Calculated properties

crystal & case & functional & remark & result \\
\hline
non-crystalline Al$_{2}$O$_{3}$ on the (-201) plane of beta-phase Ga$_{2}$O$_{3}$ & O atom (bonded to 3 Al at 1.74 to 1.90 Å; 2.6 Å from the defect's centre; 4.7 Å into the amorphous Al2O3 from the other interface) at an O vacancy (charge +2; 5.4 Å into the amorphous Al2O3 from the interface) in a stack & PBEsol ΔSCF on HSE06 geometries & atoms' shifts narrowly missed their lab check; one small model of the interface; the glass has partly ordered; includes a wider rearrangement of the stack; atoms move off their sites & ΔE$_{B}$(O 1s) relative to the same atom in the defect-free system 0.63 eV; O 1s chemical shift due to initial-state effects, relative to the same atom in the defect-free system 0.27 eV; core-hole screening contribution to the O 1s shift with respect to the same atom in the absence of the defect 0.36 eV \\
model 2 of the amorphous SiO$_{2}$/amorphous InGaZnO$_{4}$ heterostructure & O atom (bonded to 2 Si at 1.61 to 1.62 Å with an angle of 142°; 2.9 Å from the defect's centre; 2.4 Å into the amorphous SiO2 from the interface) at an O vacancy with added Cl (charge +1; 0.4 Å into the amorphous SiO2 from the interface) in a stack & HSE06 ΔSCF & atoms' shifts narrowly missed their lab check; one small model of the interface; includes a wider rearrangement of the stack & ΔE$_{B}$(O 1s) relative to the same atom in the defect-free system -0.51 eV \\